{"compound": "interstitial hydrogen in amorphous indium gallium zinc oxide (In:Ga:Zn = 4:2:3)", "system": "mean of the values at the individual sites", "method": "HISS + transition-state theory with r²SCAN prefactors", "remark": "a learned potential made the glass; not checked against measurements; only 10 of 24 sites gave a value; a larger cell would probably lower r2SCAN's barrier at most sites", "log10 k_hop(100 °C) in s⁻¹, minimum-Ea transfer of H from a metal cation to a lattice oxygen giving OH, charge state -1": -4.2, "log10 k_hop(250 °C) in s⁻¹, minimum-Ea transfer of H from a metal cation to a lattice oxygen giving OH, charge state -1": 0.8, "log10 k_hop(400 °C) in s⁻¹, minimum-Ea transfer of H from a metal cation to a lattice oxygen giving OH, charge state -1": 3.6}
{"compound": "interstitial H in amorphous In-Ga-Zn oxide (In:Ga:Zn = 3:2:1)", "system": "mean over sites", "method": "HISS + transition-state theory with r²SCAN prefactors", "remark": "a learned potential made the glass; not checked against measurements; only 14 of 32 sites gave a value; in r2SCAN it would probably ionise first at some sites; a larger cell would probably lower r2SCAN's barrier at some sites", "log10 k_hop(100 °C) in s⁻¹, minimum-Ea transfer of H from a metal cation to a lattice oxygen giving OH, charge state -1": -1.0, "log10 k_hop(250 °C) in s⁻¹, minimum-Ea transfer of H from a metal cation to a lattice oxygen giving OH, charge state -1": 3.0, "log10 k_hop(400 °C) in s⁻¹, minimum-Ea transfer of H from a metal cation to a lattice oxygen giving OH, charge state -1": 5.3}
{"compound": "H_i in a-Ga-Zn-O (Ga:Zn = 2:1)", "system": "mean of the values at the individual sites", "method": "DD-PBE0 + transition-state theory with r²SCAN prefactors", "remark": "a learned potential made the glass; not checked against measurements", "log10 k_hop(100 °C) in s⁻¹, minimum-Ea transfer of H from a metal cation to a lattice oxygen giving OH, charge state -1": -8.3, "log10 k_hop(250 °C) in s⁻¹, minimum-Ea transfer of H from a metal cation to a lattice oxygen giving OH, charge state -1": -2.2, "log10 k_hop(400 °C) in s⁻¹, minimum-Ea transfer of H from a metal cation to a lattice oxygen giving OH, charge state -1": 1.3}
{"compound": "one H atom captured in an O vacancy in a-InGaZnO_x (In:Ga:Zn = 3:1:1)", "system": "mean of the values at the individual sites", "method": "HISS + transition-state theory with r²SCAN prefactors", "remark": "a learned potential made the glass; not checked against measurements; in r2SCAN it would probably ionise first at some sites", "log10 k_hop(100 °C) in s⁻¹, minimum-Ea transfer of H from a metal cation to a lattice oxygen giving OH, charge state +1": -4.1, "log10 k_hop(250 °C) in s⁻¹, minimum-Ea transfer of H from a metal cation to a lattice oxygen giving OH, charge state +1": 0.8, "log10 k_hop(400 °C) in s⁻¹, minimum-Ea transfer of H from a metal cation to a lattice oxygen giving OH, charge state +1": 3.6}
{"compound": "interstitial H2 in amorphous InGaZnO_x (In:Ga:Zn = 1:4:1)", "system": "averaged over sites lining the voids", "method": "HSE06 (relaxed in HSE06) + transition-state theory with r²SCAN prefactors", "remark": "a learned potential made the glass; not checked against measurements", "log10 of the per-second rate, lowest barrier, for H2 → metal-site H + hydroxyl at charge 0 and 100 °C": 2.0, "log10 of the per-second rate, lowest barrier, for H2 → metal-site H + hydroxyl at charge 0 and 250 °C": 4.9, "log10 of the per-second rate, lowest barrier, for H2 → metal-site H + hydroxyl at charge 0 and 400 °C": 6.4}
{"compound": "one H atom captured in an O vacancy in a-InGaZnO_x (In:Ga:Zn = 1:3:6)", "system": "mean of the values at the individual sites", "method": "r²SCAN + transition-state theory", "remark": "a learned potential made the glass; not checked against measurements", "log10 k_hop(100 °C) in s⁻¹, minimum-Ea transfer of H from a metal cation to a lattice oxygen giving OH, charge state +1": -1.6, "log10 k_hop(250 °C) in s⁻¹, minimum-Ea transfer of H from a metal cation to a lattice oxygen giving OH, charge state +1": 2.5, "log10 k_hop(400 °C) in s⁻¹, minimum-Ea transfer of H from a metal cation to a lattice oxygen giving OH, charge state +1": 4.9}
{"compound": "O vacancy binding two H atoms in amorphous In-Ga-Zn-O (In:Ga:Zn = 2:1:3)", "system": "mean of the values at the individual sites", "method": "HSE06 + transition-state theory with r²SCAN prefactors", "remark": "a learned potential made the glass; not checked against measurements", "log10 rate constant (s⁻¹) at 100 °C for M–H → M′–H transfer over the lowest barrier, q = 0": 2.2, "log10 rate constant (s⁻¹) at 250 °C for M–H → M′–H transfer over the lowest barrier, q = 0": 5.3, "log10 rate constant (s⁻¹) at 400 °C for M–H → M′–H transfer over the lowest barrier, q = 0": 7.0}
{"compound": "O vacancy binding two H atoms in amorphous In-Ga-Zn-O (In:Ga:Zn = 1:1:4)", "system": "mean of the values at the individual sites", "method": "r²SCAN + transition-state theory", "remark": "a learned potential made the glass; not checked against measurements", "log10 rate constant (s⁻¹) at 100 °C for M–H → M′–H transfer over the lowest barrier, q = 0": 2.7, "log10 rate constant (s⁻¹) at 250 °C for M–H → M′–H transfer over the lowest barrier, q = 0": 5.5, "log10 rate constant (s⁻¹) at 400 °C for M–H → M′–H transfer over the lowest barrier, q = 0": 7.1}
{"compound": "an interstitial H2 molecule in amorphous InGaZnO4 (cooled at 3 K/ps)", "system": "mean over sites beside voids", "method": "HSE06 (relaxed in HSE06) + transition-state theory with r²SCAN prefactors", "remark": "a learned potential made the glass; not checked against measurements", "log10 of the per-second rate, lowest barrier, for H2 → metal-site H + hydroxyl at charge 0 and 100 °C": 4.8, "log10 of the per-second rate, lowest barrier, for H2 → metal-site H + hydroxyl at charge 0 and 250 °C": 6.9, "log10 of the per-second rate, lowest barrier, for H2 → metal-site H + hydroxyl at charge 0 and 400 °C": 8.1}
{"compound": "oxygen vacancy (V_O) in amorphous indium gallium zinc oxide with In:Ga:Zn = 3:1:2", "system": "mean of the values at the individual sites", "method": "HSE06 (relaxed in HSE06) + transition-state theory with r²SCAN prefactors", "remark": "a learned potential made the glass; not checked against measurements", "log10(rate/s⁻¹) at T = 100 °C, vacancy migration by the lowest-barrier single hop, charge +2": 4.0, "log10(rate/s⁻¹) at T = 250 °C, vacancy migration by the lowest-barrier single hop, charge +2": 6.5, "log10(rate/s⁻¹) at T = 400 °C, vacancy migration by the lowest-barrier single hop, charge +2": 8.0}
{"compound": "an O vacancy holding one H in amorphous In-Ga oxide (In:Ga = 2:1)", "system": "mean over sites", "method": "HISS + transition-state theory with r²SCAN prefactors", "remark": "a learned potential made the glass; not checked against measurements; in r2SCAN it would probably ionise first at some sites", "log10 rate constant (s⁻¹) at 100 °C for M–H → M′–H transfer over the lowest barrier, q = +1": -11.1, "log10 rate constant (s⁻¹) at 250 °C for M–H → M′–H transfer over the lowest barrier, q = +1": -4.1, "log10 rate constant (s⁻¹) at 400 °C for M–H → M′–H transfer over the lowest barrier, q = +1": -0.2}
{"compound": "O vacancy holding two H in amorphous In-Zn oxide (In:Zn = 1:5)", "system": "mean of the values at the individual sites", "method": "DD-PBE0 + transition-state theory with r²SCAN prefactors", "remark": "a learned potential made the glass; not checked against measurements; a larger cell would probably lower r2SCAN's barrier at most sites", "common logarithm of the lowest-barrier rate per second for one of two metal-bound H moving to form a hydroxyl, the other H staying on metal, q = 0, 100 °C": -1.1, "common logarithm of the lowest-barrier rate per second for one of two metal-bound H moving to form a hydroxyl, the other H staying on metal, q = 0, 250 °C": 3.0, "common logarithm of the lowest-barrier rate per second for one of two metal-bound H moving to form a hydroxyl, the other H staying on metal, q = 0, 400 °C": 5.4}
{"compound": "V_O+2H complex in a-Ga2O3", "system": "mean of the values at the individual sites", "method": "DD-PBE0 + transition-state theory with r²SCAN prefactors", "remark": "a learned potential made the glass; not checked against measurements", "log10 rate constant (s⁻¹) at 100 °C for M–H → M′–H transfer over the lowest barrier, q = 0": 1.2, "log10 rate constant (s⁻¹) at 250 °C for M–H → M′–H transfer over the lowest barrier, q = 0": 4.6, "log10 rate constant (s⁻¹) at 400 °C for M–H → M′–H transfer over the lowest barrier, q = 0": 6.4}
{"compound": "O vacancy holding two H in amorphous In-Zn oxide (In:Zn = 1:1)", "system": "mean of the values at the individual sites", "method": "DD-PBE0 + transition-state theory with r²SCAN prefactors", "remark": "a learned potential made the glass; not checked against measurements; a larger cell would probably lower r2SCAN's barrier at most sites", "common logarithm of the lowest-barrier rate per second for one of two metal-bound H moving to form a hydroxyl, the other H staying on metal, q = 0, 100 °C": -0.5, "common logarithm of the lowest-barrier rate per second for one of two metal-bound H moving to form a hydroxyl, the other H staying on metal, q = 0, 250 °C": 3.3, "common logarithm of the lowest-barrier rate per second for one of two metal-bound H moving to form a hydroxyl, the other H staying on metal, q = 0, 400 °C": 5.4}
{"compound": "interstitial H in amorphous In-Ga-Zn oxide (In:Ga:Zn = 5:1:6)", "system": "mean over sites", "method": "HISS + transition-state theory with r²SCAN prefactors", "remark": "a learned potential made the glass; not checked against measurements; in r2SCAN it would probably ionise first at some sites", "log10 rate constant (s⁻¹) at 100 °C for M–H → M′–H transfer over the lowest barrier, q = -1": 1.6, "log10 rate constant (s⁻¹) at 250 °C for M–H → M′–H transfer over the lowest barrier, q = -1": 4.9, "log10 rate constant (s⁻¹) at 400 °C for M–H → M′–H transfer over the lowest barrier, q = -1": 6.7}
{"compound": "O vacancy binding two H atoms in amorphous In-Ga-Zn-O (In:Ga:Zn = 1:1:2)", "system": "mean of the values at the individual sites", "method": "r²SCAN + transition-state theory", "remark": "a learned potential made the glass; not checked against measurements; in r2SCAN it would probably ionise first at some sites", "log10 rate constant (s⁻¹) at 100 °C for M–H → M′–H transfer over the lowest barrier, q = 0": 2.3, "log10 rate constant (s⁻¹) at 250 °C for M–H → M′–H transfer over the lowest barrier, q = 0": 5.4, "log10 rate constant (s⁻¹) at 400 °C for M–H → M′–H transfer over the lowest barrier, q = 0": 7.2}
{"compound": "molecular H2 at an interstitial site in a-In-Zn-O (In:Zn atomic ratio 2:1)", "system": "averaged over sites lining the voids", "method": "HSE06 (relaxed in HSE06) + transition-state theory with r²SCAN prefactors", "remark": "a learned potential made the glass; not checked against measurements; only 4 of 8 sites gave a value", "log10 of the lowest-barrier hop's rate per second (charge 0, from one H on metal and a hydroxyl to H2, at 100 °C)": 4.5, "log10 of the lowest-barrier hop's rate per second (charge 0, from one H on metal and a hydroxyl to H2, at 250 °C)": 7.0, "log10 of the lowest-barrier hop's rate per second (charge 0, from one H on metal and a hydroxyl to H2, at 400 °C)": 8.4}
{"compound": "H_i in a-In-Zn-O (In:Zn = 1:2)", "system": "mean of the values at the individual sites", "method": "HSE06 + transition-state theory with r²SCAN prefactors", "remark": "a learned potential made the glass; not checked against measurements", "base-10 logarithm of the transition-state-theory rate (per second) of the lowest-barrier proton migration step to another O, q = +1, 100 °C": 3.6, "base-10 logarithm of the transition-state-theory rate (per second) of the lowest-barrier proton migration step to another O, q = +1, 250 °C": 6.4, "base-10 logarithm of the transition-state-theory rate (per second) of the lowest-barrier proton migration step to another O, q = +1, 400 °C": 7.9}
{"compound": "O vacancy holding two H in amorphous In-Ga oxide (In:Ga = 1:2)", "system": "mean of the values at the individual sites", "method": "r²SCAN + transition-state theory", "remark": "a learned potential made the glass; not checked against measurements", "log10 rate constant (s⁻¹) at 100 °C for M–H → M′–H transfer over the lowest barrier, q = 0": 2.4, "log10 rate constant (s⁻¹) at 250 °C for M–H → M′–H transfer over the lowest barrier, q = 0": 5.5, "log10 rate constant (s⁻¹) at 400 °C for M–H → M′–H transfer over the lowest barrier, q = 0": 7.2}
{"compound": "an interstitial H2 molecule in amorphous In-Zn oxide (In:Zn = 5:1)", "system": "mean over sites beside voids", "method": "DD-PBE0 + transition-state theory with r²SCAN prefactors", "remark": "a learned potential made the glass; not checked against measurements", "lg of the lowest-barrier H2 hop rate in s⁻¹ at 100 °C and charge 0": 0.4, "lg of the lowest-barrier H2 hop rate in s⁻¹ at 250 °C and charge 0": 3.8, "lg of the lowest-barrier H2 hop rate in s⁻¹ at 400 °C and charge 0": 5.7}
{"compound": "interstitial hydrogen in amorphous indium gallium zinc oxide (In:Ga:Zn = 2:1:2)", "system": "mean of the values at the individual sites", "method": "HISS + transition-state theory with r²SCAN prefactors", "remark": "a learned potential made the glass; not checked against measurements; only 4 of 28 sites gave a value; in r2SCAN it would probably ionise first at some sites; a larger cell would probably lower r2SCAN's barrier at most sites", "log10 k_hop(100 °C) in s⁻¹, minimum-Ea transfer of H from a metal cation to a lattice oxygen giving OH, charge state -1": -9.9, "log10 k_hop(250 °C) in s⁻¹, minimum-Ea transfer of H from a metal cation to a lattice oxygen giving OH, charge state -1": -3.2, "log10 k_hop(400 °C) in s⁻¹, minimum-Ea transfer of H from a metal cation to a lattice oxygen giving OH, charge state -1": 0.5}
{"compound": "an O vacancy holding one H in amorphous In-Ga-Zn oxide (In:Ga:Zn = 1:2:1)", "system": "mean over sites", "method": "DD-PBE0 + transition-state theory with r²SCAN prefactors", "remark": "a learned potential made the glass; not checked against measurements; in r2SCAN it would probably ionise first at some sites", "log10 rate constant (s⁻¹) at 100 °C for M–H → M′–H transfer over the lowest barrier, q = +1": -8.5, "log10 rate constant (s⁻¹) at 250 °C for M–H → M′–H transfer over the lowest barrier, q = +1": -2.2, "log10 rate constant (s⁻¹) at 400 °C for M–H → M′–H transfer over the lowest barrier, q = +1": 1.3}
{"compound": "interstitial hydrogen in amorphous indium gallium zinc oxide (In:Ga:Zn = 2:2:1)", "system": "mean of the values at the individual sites", "method": "HSE06 + transition-state theory with r²SCAN prefactors", "remark": "a learned potential made the glass; not checked against measurements", "base-10 logarithm of the transition-state-theory rate (per second) of the lowest-barrier proton migration step to another O, q = +1, 100 °C": 5.1, "base-10 logarithm of the transition-state-theory rate (per second) of the lowest-barrier proton migration step to another O, q = +1, 250 °C": 7.2, "base-10 logarithm of the transition-state-theory rate (per second) of the lowest-barrier proton migration step to another O, q = +1, 400 °C": 8.5}
{"compound": "oxygen vacancy (V_O) in amorphous indium gallium zinc oxide with In:Ga:Zn = 2:3:1", "system": "mean of the values at the individual sites", "method": "HISS + transition-state theory with r²SCAN prefactors", "remark": "a learned potential made the glass; not checked against measurements; in r2SCAN it would probably ionise first at most sites; a larger cell would probably lower r2SCAN's barrier at most sites", "log10(rate/s⁻¹) at T = 100 °C, vacancy migration by the lowest-barrier single hop, charge 0": -15.8, "log10(rate/s⁻¹) at T = 250 °C, vacancy migration by the lowest-barrier single hop, charge 0": -7.3, "log10(rate/s⁻¹) at T = 400 °C, vacancy migration by the lowest-barrier single hop, charge 0": -2.6}